Simulation summary

Crystal; System; Functional; Remark; Result
near-interface V_Se in a-Al₂O₃/1L WSe₂; 1.5 Å into the monolayer WSe2 from interface 2, at a site bonded to 3 W; HISS; "one site in one model; the same calculation in HSE06 missed its lab check"; energy separation from the monolayer WSe₂ VBM up to the (0/-1) transition level 1.09 eV
Si2H6 adsorbed on Mo(321) precovered with 5.4 Si per nm²; 1.11 nm² cell; r²SCAN+rVV10//rev-vdW-DF2; "the same calculation in rev-vdW-DF2 missed its lab check on clean surfaces; an adsorbate has partly split; it may split as it lands"; adsorption energy E_ads (negative = bound) -3.30 eV
AlH(CH3)2 adsorbed on Al-terminated γ-TiAl(110) precovered with 10.2 CH3 per nm²; 1.37 nm² cell; RPBE//rev-vdW-DF2; "the same calculation in rev-vdW-DF2 missed its lab check on clean surfaces; the surface itself rearranges; an adsorbed state may be short-lived; it may split as it lands; the layer has a lower arrangement that the search missed; may include a further rebuilding of the surface"; adsorption energy E_ads (negative = bound) 0.13 eV
gas-phase dissociative electron attachment e⁻ + PdCl2(cod) → PdCl2⁻ + cod; cod: 1,5-cyclooctadiene; B2GP-PLYP-D3(BJ)//ωB97X-D3(BJ); not checked against measurements; reaction threshold energy from thermochemistry at 0 K -1.01 eV
a shorted capacitor of tetragonal (P4mm) BaTiO3 (001) between Pt(001) electrodes; 17 cation planes thick, ending in TiO2, fcc Pt strained to fit the film, abrupt single-domain model, with Nb in place of all the outermost cations at its top interface, polarized toward the top interface, reached by spontaneous reversal from the opposite polarity; r²SCAN+rVV10; the same calculation in HSE06 missed its lab check; "electron injection barrier at the electrode from which the polarization points away 0.43 eV; electron barrier height for polarization directed toward the interface 0.70 eV; hole Schottky barrier height with polarization pointing away from the interface 1.80 eV; Φ_p (P pointing toward the interface) 1.53 eV"
the gas-phase insertion Sn(CH3)4 + SiCl2 → Sn(SiCl2CH3)(CH3)3; -; PBE0-D3(BJ)//ωB97X-D3(BJ); the same calculation in ωB97M-V missed its lab check on activation energies; activation enthalpy at 298 K relative to the separated reactants on the singlet surface 30.5 kJ/mol
the reactant complex of the gas-phase abstraction Ru(acac)2(CO)2 + CH3 → Ru(CH3C(O)CHC(CH2)O)(acac)(CO)2 + CH4; "doublet; acac: acetylacetonate"; ωB97X-D3(BJ); -; "C–H distance (bond broken in the reaction) 1.10 Å; bond order (Mayer) of the C–H bond broken on going from reactants to products 0.94; C–H distance (bond formed in the reaction) 2.74 Å; Mayer bond order for the carbon–hydrogen bond established in the course of the reaction 0.03"
0.25 ML O(fcc)/Ir(111)-(2×2); O atom (bonded to Mo, and to Ir of the surface) of intact adsorbed MoOCl4, coverage 0.98 per nm²; r²SCAN+rVV10; at best metastable, as a reacted form is lower; "O-Mo bond distance 1.75 Å; O–Ir bond length to the surface 2.13 Å; height h above the top non-H atom of the adsorbate-free slab 0.9 Å"
amorphous indium gallium zinc oxide with an atomic ratio of In:Ga:Zn = 2:3:1; "O atom (of a hydroxyl; neighbours Ga at 2.01 Å (which has 5 O), In at 2.18 Å (6 O), In at 2.38 Å (6 O); H at 0.972 Å; 0.97 Å from the defect) at interstitial H (charge +1; as a hydroxyl; nearest metals Ga at 2.5 Å, In at 2.6 Å, In at 2.8 Å, In at 2.8 Å and In at 3.1 Å), 1 eV broadening, energy scale calibrated to ZnO's measured peak"; LAK with a full core hole on r²SCAN geometries; "not checked against measurements; a learned potential made the glass"; "O K-edge σ_abs at peak 1 of 2 1.59 Mb; cross section at the 2nd of 2 maxima in the O K-edge NEXAFS 0.86 Mb"
substitutionally Nb-doped HfS₂ (P-3m1, 2.08% of Hf sites, 3.1×10²⁰ cm⁻³); bulk layered crystal, periodic array of neutral dopants, at the undoped r2SCAN+rVV10 lattice, site symmetry 2/m, no spin-orbit coupling; TASK on r²SCAN+rVV10 geometries; "not checked against measurements; another form is close in energy, and other methods may prefer it"; "dopant-induced shift of the lowest split conduction-band-edge level in the minority spin channel -0.121 eV; minority-spin spectral weight of the lowest CBM sublevel 34 %; change in energy with doping of the next-to-lowest level split from the bottom of the conduction band, for minority spin -0.016 eV; minority-spin spectral weight of the second-lowest CBM sublevel 32 %; doping-induced shift of the third-lowest level into which the conduction band edge splits, minority spin 0.052 eV; spectral weight of the third-lowest CBM-derived level (minority spin) 29 %"
the reaction (CH3)3CNH2* → CH3C(CH2)(CH3)NH2* + H* on Ru(0001) precovered with 5.9 Cl per nm²; 1.02 nm² cell; harmonic transition-state theory on optB88-vdW//rev-vdW-DF2; "the same calculation in rev-vdW-DF2 missed its lab check on clean surfaces' barriers; any barrier to entering the layer is left out; may be too fast, as any rise to the separated fragments isn't counted"; base-10 logarithm of the reaction probability per incident gas molecule at 300 °C, if not blocked by the layer -1.4
elementary step SiH₄* → SiH₃* + H* on NiSi₂(111) (Si termination) with PF₃ pre-adsorbed at 1.7 per nm²; 1.15 nm² cell; r²SCAN+rVV10//rev-vdW-DF2; the same calculation in rev-vdW-DF2 missed its lab check on clean surfaces' barriers; "transition-state energy relative to the adsorbed reactant 0.68 eV; E_TS relative to the gas-phase reactant 0.45 eV; TS energy shift, covered minus clean surface, gas-referenced -0.11 eV"
reaction Si₃H₈* → SiH₃SiHSiH₃* + H* on Si-terminated CoSi₂(111) precovered with 3.4 (EtCp) per nm²; 1.49 nm² cell; harmonic transition-state theory on RPBE//rev-vdW-DF2; the layer has a lower arrangement that the search missed; base-10 logarithm of the reaction probability per incident gas molecule at 300 °C, if not blocked by the layer -36.2
subsurface F_i at the Ru/Si-terminated CsCl-type RuSi(110) surface; 1.4 F atoms/nm², most stable site up to 2.15 Å deep; rev-vdW-DF2; "this method missed its lab check on pure metals; a host atom moved far off its site; metastable, as a structure with a displaced host atom lies lower"; "ΔE_abs = E(host + F) + ½ E(H₂, gas) − E(host) − E(HF, gas) 4.19 eV; E_rel with respect to F_ads 5.09 eV"
the reactant complex of the gas-phase protolysis Mo(OH)3Cl + H2O → Mo(OH)4 + HCl; triplet; ωB97X-D3(BJ); -; "Mo–Cl distance (bond broken in the reaction) 2.30 Å; bond order (Mayer) of the Mo–Cl bond broken on going from reactants to products 0.90; H–O distance (bond broken in the reaction) 0.97 Å; bond order (Mayer) of the H–O bond broken on going from reactants to products 0.95; Mo–O distance (bond formed in the reaction) 2.28 Å; Mayer bond order for the molybdenum–oxygen bond established in the course of the reaction 0.33"
otherwise clean InP(001) with the (2×4) mixed-dimer reconstruction; "reaction H2(g) + Cl* → H* + HCl(g) (exchange with a surface group; the molecule's H atom bonds to the surface group's Cl atom, and the rest of the molecule stays on the surface) at a surface In atom, a neighbouring P bears H, 2.77 nm² cell"; ωB97M-V//r²SCAN+rVV10; not checked against measurements; "energy of adsorption before reaction, with negative values for bound states -0.09 eV; reaction energy from separated reactants to separated products 1.15 eV; reaction energy from separated reactants to adsorbed products, before desorption 0.95 eV; desorption energy E_des (gaseous product) 0.21 eV"
amorphous indium gallium zinc oxide with an atomic ratio of In:Ga:Zn = 5:1:6; "Zn atom (bonded to 4 O; 3.59 Å from the defect) at an O vacancy holding one H (charge +1; as H on metal; the missing O was bonded to 2 In and 2 Zn; nearest metals Zn at 1.7 Å, In at 2.0 Å, In at 2.6 Å, Zn at 2.8 Å and Zn at 3.0 Å)"; LAK on r²SCAN geometries; "such values missed their lab check; a learned potential made the glass"; ⁶⁷Zn NMR quadrupolar coupling parameter C_Q 17.4 MHz
Ruddlesden-Popper form of Sr₅Hf₄O₁₃; stress-free, space group Cmc21, the ideal Ruddlesden-Popper cell's axes a ≤ b; r²SCAN+rVV10; -; "lattice parameter along the a axis 4.079 Å; b-axis length 4.079 Å; length of lattice vector c 37.119 Å; formula unit volume V_fu 308.76 Å3"
amorphous indium gallium zinc oxide with an atomic ratio of In:Ga:Zn = 10:1:1; "O atom (bonded to 3 In and 1 Zn; 3.98 Å from the defect) at an O vacancy (charge +2; the missing O was bonded to 4 In; nearest metals In at 2.1 Å, In at 2.2 Å, In at 2.5 Å, In at 2.7 Å and In at 3.0 Å)"; DFT (r2SCAN); "not checked against measurements; a learned potential made the glass; includes a lasting rearrangement of the glass; without the cell's charged background, about 0.2 eV higher per unit of positive charge; with the core hole its sign may differ"; "initial-state oxygen 1s core-electron binding energy minus its mean value in the film without defects 0.43 eV; initial-state contribution to the O 1s binding energy shift, referenced to the same atom with no defect present 0.08 eV"
amorphous indium gallium zinc oxide with an atomic ratio of In:Ga:Zn = 3:1:1; "O atom (bonded to 3 In; 3.69 Å from the defect) at an O vacancy holding one H (charge +1; as H on metal; the missing O was bonded to 3 In and 1 Zn; nearest metals In at 2.1 Å, In at 2.2 Å, Zn at 2.2 Å, In at 2.4 Å and Ga at 2.9 Å)"; DFT (r2SCAN); "such values missed their lab check; a learned potential made the glass"; "oxygen-17 quadrupolar coupling C_Q 2.81 MHz; asymmetry η_Q of the quadrupole coupling tensor 0.40"
dangling bond on a Ga atom back-bonded to two As and one O, near the interface between Al₂O₃ and In₀.₅Ga₀.₅As(001) terminated by cations; 0.5 Å into the In0.5Ga0.5As from interface 1, the upper cation-terminated (001) face of In0.5Ga0.5As against Al2O3, total charge 0, reaction: Ga• + HCl → Ga-Cl + H; RPBE; "one path at one site in one model; an end point may not be fully relaxed; not checked against measurements"; reaction energy for infinitely separated reactants and products 1.16 eV
fluorinated (0001)-oriented alpha-phase Al₂O₃, fluorine areal density 10.2×10¹⁴ cm⁻²; reaction Al(acnac)2* + F* → Al vacancy + AlF(acnac)2(g) (acnac = 4-iminopent-2-en-2-olate) at a top Al atom (originally bonded to 3 F and 3 O), in a rebuilt form of the surface, 1.37 nm² cell; rev-vdW-DF2//r²SCAN+rVV10; "not checked against measurements; the surface has many rebuilt forms, and lower ones may exist"; desorption energy of the volatile etch product 5.49 eV
indium zinc oxide (amorphous, 1 In per 2 Zn); O atom (bonded to 1 In and 3 Zn at 1.93 to 2.21 Å), defect-free, quenched sample 5; r²SCAN with semicore states; "such values missed their lab check; a learned potential made the glass; the sign means little, as η is near 1"; oxygen-17 quadrupolar coupling C_Q 2.08 MHz
the gas-phase protolysis IrCl3 + (CH3)2NNH2 → Ir(CH3N(CH3)NH)Cl2 + HCl; -; ωB97X-D3(BJ); -; "ΔS_rxn at 298 K and 1 bar -50.2 J/(mol K); ZPE contribution to the enthalpy of reaction -7.7 kJ/mol"